Simulation summary

rhombohedral CsCN (R3m) | RPA@r²SCAN | formation enthalpy -0.45 eV atom⁻¹ [lab value: CsCN (Pm-3m): formation enthalpy -121 kJ/mol (298.15 K)]
tetragonal CaAl2Te4 (I422) | r2SCAN meta-GGA | m_h* (harmonic average over directions) 0.511 m0
ZrTaPt8 (Cmmm) | DFT-LDA | volume per atom 15.4 Å³/atom
TaS2, two-dimensional structure | r2SCAN meta-GGA (remark: without LO-TO splitting) | maximum zone-center phonon frequency (no LO-TO splitting) 374 cm-1
monoclinic SnC2O4 (C2/c), -1.5% biaxial strain in (001), no Poisson relaxation | vdW-DF-cx (remark: doubtful) | m_h* (harmonic average over directions) 1.382 m0
WMo2Ni2 (I4mm), -2.4% uniaxial strain along [001], other dimensions held | r2SCAN meta-GGA | density of states within about 0.2 eV of the Fermi energy 0.297 states/eV per atom | E_strained − E_unstrained 13.13 meV atom⁻¹ | uniaxial stress (tension positive) -12.88 GPa
tetragonal Hf2NiRh (P4/mmm) | PET-OMat-S (machine-learned potential) | arithmetic mean of the Voigt and Reuss shear moduli 21.04 GPa | Young's modulus E in the Hill approximation 60.44 GPa | stiffness matrix element C11 163.1 GPa | stiffness matrix element C12 159.6 GPa | stiffness matrix element C13 146.0 GPa | stiffness matrix element C33 208.1 GPa
monoclinic CdHgZn2Te4 (Cm), (001)-plane biaxial strain: +0.5% | PET-OMat-S (machine-learned potential) | volume per atom 33.2 Å³/atom